DFT results

crystal & system & theory & remark & C_Q (e²qQ/h) of ¹⁷O [MHz] \\
\hline
amorphous Ga-Zn oxide (Ga:Zn = 1:5) & O atom (bonded to 3 Zn; to 4 Zn without the defect; 2.98 Å from the defect) at an O vacancy (charge +2; the missing O was bonded to 1 Ga and 2 Zn; nearest metals Zn at 2.0 Å, Ga at 2.0 Å, Zn at 2.5 Å, Zn at 3.2 Å and Ga at 3.2 Å) & HSE06 on r²SCAN geometries & such values missed their lab check; a learned potential made the glass & 4.63 \\
amorphous InGaZnO$_{4}$ cooled from the melt at 270 K/ps & O atom (bonded to 1 In and 2 Ga; 3.30 Å from the defect) at an O vacancy holding two H (charge 0; as two H on metals; the missing O was bonded to 2 In and 2 Ga; nearest metals Ga at 1.8 Å, In at 2.1 Å, Ga at 2.4 Å, In at 2.5 Å and In at 3.6 Å) & HSE06 on r²SCAN geometries & such values missed their lab check; a learned potential made the glass & 5.99 \\